Compound	Space group	Case	Theory	Remark	Result	measured
monoclinic CaGeCl4	C2/m	-	HSE06	-	theoretical E_g^dir 4.069 eV	-
brookite TiO2	Pbca	-0.75% uniaxial strain along [100]	B3PW91	-	theoretical E_g^dir 4.074 eV	unstrained TiO2 (brookite, Pbca): band gap 3.2 eV (approximate)
trigonal PbZn7O8	P3m1	-	r2SCAN	-	theoretical E_g^dir 2.430 eV	-
tetragonal V2CoIrSi2	P-4m2	under uniaxial strain of -2% in the [110] direction	B1WC	-	theoretical E_g^dir 1.345 eV	-
trigonal HfZrTiSe6	P312	(0001) biaxial strain, ε = +1.5%	HSE06+D3	-	theoretical E_g^dir 1.460 eV; energy difference ΔE with respect to the unstrained lattice 4.399 meV/atom; half-trace of the in-plane stress tensor (compression negative) 1.986 GPa	-
triclinic CoTeCl	P-1	lattice parameters set to CoSeCl values	HSE06	-	theoretical E_g^dir 1.980 eV	-
trigonal ordered PbMgS0.5Se1.5	P3m1	-	GW (G0W0@HSE06)	-	theoretical E_g^dir 2.623 eV	-
LiBC4N4	P-43m	-	DD-RSH-CAM	-	theoretical E_g^dir 10.98 eV	-
Ba2SnTe3	C2/c	-1.5% biaxial strain in the (001) plane	HSE06	-	theoretical E_g^dir 2.276 eV; energy difference ΔE with respect to the unstrained lattice 2.999 meV/atom; half-trace of the in-plane stress tensor (compression negative) -0.931 GPa	-
trigonal ordered Ba1.5Sr0.5GeO3	P-3m1	-	LDA	-	theoretical E_g^dir 2.350 eV	-
In2Al3P3S3	Pmm2	-	HSE06	-	theoretical E_g^dir 2.387 eV	-
InGa3B4Se8	P3m1	-	LDA	doubtful: the gap is so narrow that the bands may be crossed or inverted	theoretical E_g^dir 0.100 eV	-
InAlCl6	C2	+1.5% uniaxial strain along [100]	r2SCAN+rVV10	-	theoretical E_g^dir 4.435 eV	-
C11H24Cl6In2Te2	P-1	-	HSE06+D3	-	theoretical E_g^dir 4.642 eV; orientationally averaged effective hole mass (harmonic average) 3.794 m_e	-
triclinic CH3N3O2Se	P-1	at p = 4 GPa	DSH	-	theoretical E_g^dir 6.863 eV	-
triclinic HgGa2S2Se2	P1	-	HSE06	-	theoretical E_g^dir 2.197 eV; orientationally averaged effective hole mass (harmonic average) 0.406 m_e	-